Calculated properties

1. Ga2Al2Se3S3 (space group Cm): rev-vdW-DF2 (remark: doubtful: it includes the strain energy of another functional's geometry) energy of mixing from GaAlS3 and GaAlSe3 in the Cm structure 6.167 meV/atom